{"compound": "BaV10S16", "space_group": "#2", "method": "r²SCAN", "nearest neighbours (V–S) [Å]": 2.28, "nearest neighbours (Ba–S) [Å]": 3.22}